Computed values

According to r2SCAN on r2SCAN+rVV10 geometries, a C atom (bonded to H, O and C) of gaseous benzaldehyde (molecule in isolation) has an initial-state Bader charge of C (no core hole) of 1.00 e and a Bader charge of C with the core hole (hole charge included) of -0.10 e.